Calculated properties

CdZnTe2 (space group R3m) by PBEsol → V/N 30.7 A^3/atom